First-principles data

Task: estimate the r2SCAN+rVV10 result for wurtzite AlN co-doped with Ca (16.7% of cation sites) and Hf (16.7% of cation sites) ((0001) film, biaxial strain ε = -1%, one quasi-random cation arrangement in an Al₃₂Ca₈Hf₈N₄₈ cell).
Answer: Bader charge of Al (average) 2.49 e, Bader charge of Ca (average) 1.43 e, Bader charge of Hf (average) 2.29 e and Bader charge of N (average) -2.28 e

Task: estimate the r2SCAN+rVV10 result for rock-salt Al₀.₆₇Sc₀.₃₃N with 6.25% Hf substitution and 2.08% compensating cation vacancies (both per cation site) (cell and ions relaxed to zero stress, single Al₂₈Sc₁₆Hf₃N₄₈ SQS cell).
Answer: Bader charge of Al (average) 2.52 e, Bader charge of Sc (average) 1.89 e, Bader charge of Hf (average) 2.38 e and Bader charge of N (average) -2.25 e

Task: estimate the r2SCAN+rVV10 result for AlN (wurtzite), Y content 16.7% of cation sites ((0001) film, biaxial strain ε = +1%, one quasi-random cation arrangement in an Al₄₀Y₈N₄₈ cell).
Answer: Bader charge of Al (average) 2.49 e, Bader charge of Y (average) 1.98 e and Bader charge of N (average) -2.40 e

Q: What does r2SCAN+rVV10 give for zincblende AlN with 18.8% Si and 6.25% charge-compensating vacancies on the cation sublattice (cell and ions relaxed to zero stress, single Al₃₆Si₉N₄₈ SQS cell)?
A: The Bader charge of Al (average) is 2.50 e, the Bader charge of Si (average) is 3.15 e and the Bader charge of N (average) is -2.46 e.

Q: What does r2SCAN+rVV10 give for Al₀.₆₇Sc₀.₃₃N in the sodium chloride structure with Ti occupying 2.08% of the cation positions and C occupying 2.08% of the anion positions (cell and ions relaxed to zero stress, single Al₃₁Sc₁₆TiCN₄₇ SQS cell)?
A: The Bader charge of Al (average) is 2.52 e, the Bader charge of Sc (average) is 1.89 e, the Bader charge of Ti (average) is 2.00 e, the Bader charge of N (average) is -2.29 e and the Bader charge of C (average) is -2.58 e.

Task: estimate the r2SCAN+rVV10 result for polar orthorhombic (Pca21) HfO2 with Al on 6.25% of the cation sites and compensating vacancies on 1.56% of the O sites ((001) film at -2% biaxial strain, one quasi-random Hf30Al2O63 cell).
Answer: Bader charge of Al (average) 2.60 e, Bader charge of Hf (average) 2.72 e and Bader charge of O (average) -1.38 e

Task: estimate the r2SCAN+rVV10 result for cubic rocksalt (B1) AlN with 41.7% yttrium substitution on the cation sublattice (cell and ions relaxed to zero stress, single Al₂₈Y₂₀N₄₈ SQS cell).
Answer: Bader charge of Al (average) 2.48 e, Bader charge of Y (average) 1.99 e and Bader charge of N (average) -2.28 e

Task: estimate the r2SCAN+rVV10 result for wurtzite Al0.75Sc0.25N with Ti on 8.33% of the cation sites and C on 8.33% of the anion sites (stress-free, one quasi-random Al32Sc12Ti4C4N44 cell).
Answer: Bader charge of Al (average) 2.49 e, Bader charge of Ti (average) 1.94 e, Bader charge of Sc (average) 1.89 e, Bader charge of N (average) -2.27 e and Bader charge of C (average) -2.50 e

Q: What does r2SCAN+rVV10 give for wurtzite Al₀.₆₇Sc₀.₃₃N co-doped with Zn (8.33% of cation sites) and Hf (8.33% of cation sites) (cell and ions relaxed to zero stress, single Al₂₄Sc₁₆Hf₄Zn₄N₄₈ SQS cell)?
A: The Bader charge of Al (average) is 2.49 e, the Bader charge of Sc (average) is 1.88 e, the Bader charge of Hf (average) is 2.33 e, the Bader charge of Zn (average) is 1.08 e and the Bader charge of N (average) is -2.16 e.

Task: estimate the r2SCAN+rVV10 result for polar orthorhombic (Pca21) HfO₂ with Al on 18.8% of the cation sites and compensating vacancies on 4.69% of the O sites (cell and ions relaxed to zero stress, single Hf₂₆Al₆O₆₁ SQS cell) (remark: the polar phase is strongly distorted).
Answer: Bader charge of Al (average) 2.59 e, Bader charge of Hf (average) 2.72 e and Bader charge of O (average) -1.41 e

Task: estimate the r2SCAN+rVV10 result for wurtzite AlN co-doped with Mg (16.7% of cation sites) and Ta (8.33% of cation sites) ((0001) film, biaxial strain ε = +2%, one quasi-random cation arrangement in an Al₃₆Mg₈Ta₄N₄₈ cell).
Answer: Bader charge of Al (average) 2.49 e, Bader charge of Mg (average) 1.70 e, Bader charge of Ta (average) 2.51 e and Bader charge of N (average) -2.36 e

Task: estimate the r2SCAN+rVV10 result for Al₀.₆₇Sc₀.₃₃N (wurtzite), Y content 8.33% of cation sites ((0001) film, biaxial strain ε = -3%, one quasi-random cation arrangement in an Al₂₈Sc₁₆Y₄N₄₈ cell).
Answer: Bader charge of Al (average) 2.49 e, Bader charge of Sc (average) 1.86 e, Bader charge of Y (average) 1.94 e and Bader charge of N (average) -2.24 e